Task: estimate the r2SCAN shifted to the HSE06 gap result for tetragonal Zn₂SiSe₄ (I4̄2m, #121).
Answer: static index of refraction (electronic only) 2.47, optical dielectric constant 6.08, optical constant n at 589 nm 2.61, long-wavelength refractive-index anisotropy 0.020, birefringence (λ = 589 nm) 0.011 and Abbe value 14

Task: estimate the r2SCAN shifted to the HSE06 gap with spin–orbit coupling result for Ba2PoF2 (I4/mmm).
Answer: static index of refraction (electronic only) 2.16, optical dielectric constant 4.67, optical constant n at 589 nm 2.35, long-wavelength refractive-index anisotropy 0.126, birefringence (λ = 589 nm) 0.226 and photon energy hν at the 1 per micron onset of direct absorption 2.40 eV

Task: estimate the r2SCAN+rVV10 shifted to the HSE06 gap result for orthorhombic AgSbSBr₂ (Cmcm, #63).
Answer: static index of refraction (electronic only) 2.75, optical dielectric constant 7.55, optical constant n at 589 nm 3.06, long-wavelength refractive-index anisotropy 0.214, birefringence (λ = 589 nm) 0.140 and photon energy hν at the 1 per micron onset of direct absorption 1.58 eV

Q: What does r2SCAN+rVV10 shifted to the HSE06 gap give for rhombohedral Na₃PaPu₃Te₈ (R3̄m, #166)?
A: The static index of refraction (electronic only) is 2.51, the optical dielectric constant is 6.31, the optical constant n at 589 nm is 2.80, the long-wavelength refractive-index anisotropy is 0.311, the birefringence (λ = 589 nm) is 0.570 and the photon energy hν at the 1 per micron onset of direct absorption is 1.93 eV.

Q: What does r2SCAN+rVV10 shifted to the HSE06 gap give for monoclinic C₇H₆S₄ (P2₁/c, #14)?
A: The static index of refraction (electronic only) is 2.08, the optical dielectric constant is 4.34, the optical constant n at 589 nm is 2.27, the long-wavelength refractive-index anisotropy is 0.709, the birefringence (λ = 589 nm) is 1.001 and the photon energy hν at the 1 per micron onset of direct absorption is 2.65 eV.

Task: estimate the r2SCAN+rVV10 shifted to the HSE06 gap result for trigonal RbTbSnBr₆ (P312, #149).
Answer: static index of refraction (electronic only) 1.90, optical dielectric constant 3.62, optical constant n at 589 nm 1.98, long-wavelength refractive-index anisotropy 0.056, birefringence (λ = 589 nm) 0.073 and Abbe value 17

Task: estimate the r2SCAN shifted to the HSE06 gap result for Nb2Ru2SbAs (Pm).
Answer: static index of refraction (electronic only) 4.25, optical dielectric constant 18.1, optical constant n at 589 nm 5.64, long-wavelength refractive-index anisotropy 0.005, birefringence (λ = 589 nm) 0.044 and photon energy hν at the 1 per micron onset of direct absorption 2.04 eV

Task: estimate the r2SCAN+rVV10 shifted to the HSE06 gap result for CrPSe3 (P-1).
Answer: static index of refraction (electronic only) 3.56, optical dielectric constant 12.7, optical constant n at 589 nm 3.72, long-wavelength refractive-index anisotropy 1.135, birefringence (λ = 589 nm) 1.001 and photon energy hν at the 1 per micron onset of direct absorption 0.89 eV

Task: estimate the r2SCAN shifted to the HSE06 gap result for trigonal Pr₂O₂S (P3̄m1, #164).
Answer: static index of refraction (electronic only) 2.18, optical dielectric constant 4.76, optical constant n at 589 nm 2.24, long-wavelength refractive-index anisotropy 0.001, birefringence (λ = 589 nm) 0.000 and Abbe value 26

Task: estimate the r2SCAN+U shifted to the HSE06 gap result for monoclinic Na₂Ni₃F₈ (C2/m, #12).
Answer: static index of refraction (electronic only) 1.45, optical dielectric constant 2.10, optical constant n at 589 nm 1.46, long-wavelength refractive-index anisotropy 0.023, birefringence (λ = 589 nm) 0.024 and Abbe value 73

Task: estimate the r2SCAN+rVV10 shifted to the HSE06 gap result for monoclinic Hg₃USe₂F₆ (C2/m, #12).
Answer: static index of refraction (electronic only) 2.51, optical dielectric constant 6.30, optical constant n at 589 nm 2.38, long-wavelength refractive-index anisotropy 0.399, birefringence (λ = 589 nm) 0.569 and photon energy hν at the 1 per micron onset of direct absorption 0.96 eV

Q: What does r2SCAN+U+rVV10 shifted to the HSE06 gap give for monoclinic TlFe₂PdCl₈ (C2/m, #12)?
A: The static index of refraction (electronic only) is 2.16, the optical dielectric constant is 4.68, the long-wavelength refractive-index anisotropy is 0.335, the birefringence (λ = 589 nm) is 2.085, the photon energy hν at the 1 per micron onset of direct absorption is 1.58 eV and the calculated absorption onset energy minus bandgap is 0.02 eV.

Task: estimate the r2SCAN+U shifted to the HSE06 gap result for triclinic CsCeSn₂Br₈ (P1̄, #2).
Answer: static index of refraction (electronic only) 1.83, optical dielectric constant 3.33, optical constant n at 589 nm 1.87, long-wavelength refractive-index anisotropy 0.084, birefringence (λ = 589 nm) 0.097 and Abbe value 26

Q: What does r2SCAN+U shifted to the HSE06 gap give for Na2CoP2O7 (P42/mnm)?
A: The static index of refraction (electronic only) is 1.57, the optical dielectric constant is 2.46, the optical constant n at 589 nm is 1.58, the long-wavelength refractive-index anisotropy is 0.007, the birefringence (λ = 589 nm) is 0.009 and the Abbe value is 63.

Task: estimate the r2SCAN shifted to the HSE06 gap result for trigonal CsAgTiF₆ (P312, #149).
Answer: static index of refraction (electronic only) 1.49, optical dielectric constant 2.21, optical constant n at 589 nm 1.50, long-wavelength refractive-index anisotropy 0.024, birefringence (λ = 589 nm) 0.028 and Abbe value 45

Q: What does r2SCAN shifted to the HSE06 gap give for trigonal BiGaV₂O₈ (P3̄m1, #164)?
A: The static index of refraction (electronic only) is 2.12, the optical dielectric constant is 4.51, the optical constant n at 589 nm is 2.20, the long-wavelength refractive-index anisotropy is 0.069, the birefringence (λ = 589 nm) is 0.054 and the Abbe value is 21.

Q: What does r2SCAN+rVV10 shifted to the HSE06 gap give for monoclinic Ba₂Ag₃US₆ (C2/m, #12)?
A: The static index of refraction (electronic only) is 2.61, the optical dielectric constant is 6.79, the optical constant n at 589 nm is 3.27, the long-wavelength refractive-index anisotropy is 0.116, the birefringence (λ = 589 nm) is 0.529 and the photon energy hν at the 1 per micron onset of direct absorption is 2.08 eV.

Q: What does r2SCAN shifted to the HSE06 gap give for trigonal CaTaSbO₆ (P3̄1c, #163)?
A: The static index of refraction (electronic only) is 1.91, the optical dielectric constant is 3.64, the optical constant n at 589 nm is 1.94, the long-wavelength refractive-index anisotropy is 0.122, the birefringence (λ = 589 nm) is 0.132 and the Abbe value is 37.

Q: What does r2SCAN+rVV10 shifted to the HSE06 gap give for Cs3Hg2CdCl9 (P-3m1)?
A: The static index of refraction (electronic only) is 1.92, the optical dielectric constant is 3.70, the optical constant n at 589 nm is 2.02, the long-wavelength refractive-index anisotropy is 0.006, the birefringence (λ = 589 nm) is 0.003 and the photon energy hν at the 1 per micron onset of direct absorption is 2.45 eV.

Q: What does r2SCAN+rVV10 shifted to the HSE06 gap give for monoclinic Cs₆H₅Br (C2/m, #12)?
A: The static index of refraction (electronic only) is 1.68, the optical dielectric constant is 2.81, the optical constant n at 589 nm is 1.72, the long-wavelength refractive-index anisotropy is 0.002, the birefringence (λ = 589 nm) is 0.003 and the Abbe value is 18.

Task: estimate the r2SCAN+rVV10 shifted to the HSE06 gap result for C12H16K2N12O16Zn (C2/m).
Answer: static index of refraction (electronic only) 1.68, optical dielectric constant 2.82, optical constant n at 589 nm 1.70, long-wavelength refractive-index anisotropy 0.313, birefringence (λ = 589 nm) 0.336 and Abbe value 43

Q: What does r2SCAN+rVV10 shifted to the HSE06 gap give for K5AuP2 (P63/mmc)?
A: The static index of refraction (electronic only) is 2.41, the optical dielectric constant is 5.79, the optical constant n at 589 nm is 3.13, the long-wavelength refractive-index anisotropy is 0.653, the birefringence (λ = 589 nm) is 1.604 and the photon energy hν at the 1 per micron onset of direct absorption is 1.70 eV.

Task: estimate the r2SCAN+rVV10 shifted to the HSE06 gap result for tetragonal Cs₅AgO₂Te (P4/mmm, #123).
Answer: static index of refraction (electronic only) 1.89, optical dielectric constant 3.57, optical constant n at 589 nm 1.98, long-wavelength refractive-index anisotropy 0.069, birefringence (λ = 589 nm) 0.098 and photon energy hν at the 1 per micron onset of direct absorption 2.92 eV

Q: What does r2SCAN+rVV10 shifted to the HSE06 gap give for orthorhombic Ga₄Te₃ (Pnnm, #58)?
A: The static index of refraction (electronic only) is 4.08, the optical dielectric constant is 16.7, the optical constant n at 589 nm is 4.98, the long-wavelength refractive-index anisotropy is 0.127, the birefringence (λ = 589 nm) is 0.516 and the photon energy hν at the 1 per micron onset of direct absorption is 0.68 eV.